DFT results

Task: estimate the DFT-PBEsol result for Y2GeS (space group R-3m, no. 166).
Answer: single-crystal elastic constant C13 57.54 GPa, single-crystal elastic constant C33 128.6 GPa, single-crystal elastic constant C44 71.05 GPa, Poisson's ratio from the Hill-averaged bulk and shear moduli 0.270, aggregate compressional wave velocity VP 5.117 km s⁻¹ and transverse sound velocity vt of the polycrystalline aggregate 2.871 km s⁻¹

Task: estimate the AM05 result for Ga5N2P2As (space group R3m).
Answer: electronic DOS in a window of about ±0.2 eV centered on the Fermi energy 0.056 states/eV per atom